Calculated properties

We ran r²SCAN on an O atom (bonded to 3 In and 1 Zn; 2.64 Å from the defect) at interstitial H (charge -1; as H on metal; nearest metals Zn at 1.7 Å, In at 2.3 Å, In at 2.4 Å, In at 2.5 Å and In at 3.0 Å) in amorphous In-Ga-Zn oxide (In:Ga:Zn = 4:1:1) (remark: not checked against measurements; a learned potential made the glass; usually not the lowest form at this charge; includes a lasting rearrangement of the glass; without the cell's charged background, about 0.2 eV higher per unit of positive charge; with the core hole its sign may differ) and found that its initial-state O 1s binding energy relative to the average for oxygen in the defect-free film is 0.35 eV and its initial-state O 1s core-level shift (CLS) from the same atom's binding energy in the pristine structure is 0.22 eV.